1. TiI4 adsorbed on β-Si3N4(0001) with 6.0 NH2 and 6.0 NH per nm², coverage 0.67 per nm², intact: HSE06-D3//r²SCAN+rVV10 (remark: not checked against measurements; a bond of the surface opens) adsorption energy, negative when adsorption is favourable -1.40 eV
2. PhSH adsorbed on amorphous Al2O3 with 7.2 OH per nm², coverage 0.90 per nm², intact: r²SCAN+rVV10 (remark: not checked against measurements; one small patch, and a learned potential made the glass; the surface is metastable, as it has a lower form) adsorption energy, negative when adsorption is favourable -1.07 eV
3. TiI4 adsorbate on the (101) surface of α-cristobalite SiO2 bearing 2.4 Me3SiO– and 2.4 OH groups per nm², undissociated, 0.61 molecules/nm²: ωB97M-V//r²SCAN+rVV10 (remark: not checked against measurements; distant slab atoms move, so it may depend on the cell's size; one of several forms of this termination) adsorption energy, negative when adsorption is favourable -0.67 eV
4. AlCl3 adsorption on Si(100)-2×1 with a single F on each atom of every dimer, undissociated, 0.85 molecules/nm²: RPBE-D3//r²SCAN+rVV10 (remark: not checked against measurements; counts from the monomer, though the vapour can be largely dimers; at best metastable, as a reacted form is lower in r2SCAN+rVV10) adsorption energy, negative when adsorption is favourable -0.61 eV